DFT results

According to HSE06 on r2SCAN geometries, an In atom (bonded to 5 O; 3.72 Å from the defect) at an O vacancy (charge 0; the missing O was bonded to 1 In and 2 Ga; nearest metals Ga at 1.5 Å, Ga at 1.7 Å, In at 2.4 Å, In at 3.2 Å and Ga at 3.6 Å) in a-InGaZnO4 obtained at a quenching rate of 3 K ps⁻¹ (remark: such values missed their lab check, which had only other elements; a learned potential made the glass; the sign means little, as η is near 1) has a ¹¹⁵In C_Q of 254 MHz.